When ZnPd8La3 (#160) is calculated with r2SCAN, the CIELAB lightness is 77, the CIELAB a* is -2, the colour coordinate b* is 0.00 and the C* (CIELAB color) is 2. We ran r2SCAN on GaZr2N (#160) and found that its reflectivity at 450 nm is 49 %, its reflectivity at 550 nm is 50 %, its reflectivity at 633 nm is 51 % and its reflectivity at 650 nm is 50 %. When Bi2CrTi4 (#140) is calculated with r2SCAN, the average Bader volume of Ti is 12.7 Å3, the average Bader volume of Cr is 19.1 Å3 and the average Bader volume of Bi is 35.7 Å3. We ran r2SCAN on Fe3CoSi4 (R3) and found that its logarithmic volume derivative of the magnetic moment is 1.76 and its bulk modulus −V(∂P/∂V) is 222 GPa. We ran r2SCAN on V2ZrB2 (#139) and found that its smallest boron–boron separation d_min is 1.77 Å, its dNN(V–B) is 2.34 Å and its dNN(Zr–B) is 2.57 Å. When CuBiSF2 (#63) is calculated with r2SCAN, the electron effective mass mn* (density of states) is 0.50 m_e, the conduction band effective density of states Nc at room temperature is 8.8e+18 cm^-3, the energy separation to the next conduction band is 0.23 eV, the hole effective mass mh* is 1.1 m_e, the density-of-states mass md* for holes is 1.3 m_e and the effective DOS Nv (T = 300 K) is 3.7e+19 cm^-3. When ordered Zr0.5Ti2.5Co2 (#123) is calculated with r2SCAN, the zirconium 4d occupation number per atom is 3.4, the occupied Zr 4d band center relative to the Fermi level is -1.37 eV, the titanium 3d occupation number per atom is 2.9, the occupied Ti 3d band center relative to the Fermi level is -2.05 eV, the cobalt 3d occupation number per atom is 7.8 and the occupied Co 3d band center relative to the Fermi level is -2.62 eV. We ran r2SCAN on Sn2Au2Pd (#15) and found that its palladium 4d occupation number per atom is 9.4, its occupied Pd 4d band center relative to the Fermi level is -3.02 eV, its gold 5d occupation number per atom is 9.7, its occupied Au 5d band center relative to the Fermi level is -4.77 eV, its tin 5s occupation number per atom is 1.6 and its occupied Sn 5s band center relative to the Fermi level is -6.98 eV. We ran r2SCAN+rVV10 on CuAu-ordered In0.5Al0.5As and found that its electron effective mass mn* (density of states) is 0.097 m_e, its conduction band effective density of states Nc at room temperature is 7.6e+17 cm^-3, its energy separation to the next conduction band is 0.67 eV, its hole effective mass mh* is 0.40 m_e, its density-of-states mass md* for holes is 0.93 m_e and its effective DOS Nv (T = 300 K) is 2.3e+19 cm^-3. When GaMg (#12) is calculated with r2SCAN, the DOS(EF) is 0.32 per eV per atom. When dimanganese trisulfide (Mn2S3) (#163) is calculated with HSE06, the calculated band gap Eg is 0.00 eV. We ran r2SCAN on Mn2MoGeN (#123) and found that its Re εr at 633 nm wavelength is 1.4 and its imaginary part of the dielectric function at 633 nm is 20.